First-principles data

An O atom (neighbours Zn at 1.94 Å (which has 4 O), Zn at 1.97 Å (4 O), In at 2.16 Å (4 O), In at 2.16 Å (5 O); 2.74 Å from the defect) at an O vacancy holding two H (charge 0; as two H on metals; the missing O was bonded to 1 In, 1 Ga and 1 Zn; nearest metals Ga at 1.9 Å, Zn at 2.3 Å, In at 2.5 Å, Ga at 2.8 Å and Ga at 3.1 Å) in amorphous InGaZnO4 (a-InGaZnO4) was studied in HSE06 on r2SCAN geometries (remark: such values missed their lab check; a learned potential made the glass; includes a lasting rearrangement of the glass), where its ¹⁷O quadrupole coupling C_Q (eQV_zz/h) equals 1.79 MHz and its EFG asymmetry parameter η equals 0.72. Within HSE06 on r2SCAN geometries, an O atom (bonded to 2 In and 1 Zn at 1.96 to 2.23 Å) in a-In–Ga–Zn–O with cation ratio In:Ga:Zn = 3:1:1 (defect-free quenched configuration #3) (remark: such values missed their lab check; a learned potential made the glass; the sign means little, as η is near 1) is found to have a ¹⁷O quadrupole coupling C_Q (eQV_zz/h) of -5.32 MHz.